In3PAsSb (P-4m2, no. 115), neutral P on the As site (P_As), 24-atom cell, from the pure elements by DFT-PBEsol => formation energy 0.04 eV
Ti2Ru (Cmcm), neutral Ti-on-Ru antisite, 36-atom cell, Ti-rich by DFT-HSE06 (remark: doubtful: it includes the strain energy of another functional's geometry) => formation energy 0.59 eV
VCa2N3 (Cmc21, no. 36), neutral vanadium interstitial, 36-atom cell, from the pure elements by DFT-r2SCAN => formation energy 3.22 eV
MoWNb2Se8 (P3m1, no. 156), neutral Nb vacancy (V_Nb) (site 2 of 2), 36-atom cell, from the pure elements by vdW-DF-cx (remark: doubtful: it includes the strain energy of another functional's geometry) => formation energy 4.66 eV
Ti2Ta5 (I4/mmm), neutral Ta vacancy (next to 8 Ta), 35-atom cell, Ta-rich by MACE-MPA-0 (machine-learned potential) => formation energy 2.73 eV
TiSiO4 (F-43m), neutral O vacancy, 24-atom cell, from the pure elements by WC => formation energy 5.55 eV
La6Ge2AsTe3 (P-1), neutral Te vacancy (site 2 of 2), 36-atom cell, from the pure elements by TM (remark: doubtful: it includes the strain energy of another functional's geometry) => formation energy 4.24 eV
CoSrSi (P4/nmm, no. 129), neutral interstitial N (N_i), 24-atom cell, from the pure elements by DFT-HSE06 (remark: doubtful: it includes the strain energy of another functional's geometry) => formation energy -1.24 eV